otherwise H-saturated Si(001)(2×1) containing rebonded SB steps, reaction GeH3SiH3(g) → GeH3* + SiH3* (dissociative adsorption) at two neighbouring rebonded atoms at a step's foot (bare Si and bare Si), 4.73 nm² cell by HSE06-D3(BJ)//r2SCAN+rVV10 (remark: not checked against measurements) => E_ads before reaction (negative = bound) -0.65 eV, product energy referenced to the separated reactants, at the energetically preferred site found -2.96 eV
α-quartz SiO2(10-10) with 7.6 vicinal silanols per nm², etch step (*O)3Si(OH) + HCl(g) → (*O)3SiCl + H2O(g) (HCl replacing OH), 1.31 nm² cell by r2SCAN+rVV10 (remark: not checked against measurements) => adsorption energy E_ads before reaction (negative = exothermic) -0.41 eV, E(separated products) − E(separated reactants) 0.63 eV, energy change on forming the adsorbed products from the separated reactants -0.08 eV, E_des of the gaseous product 0.71 eV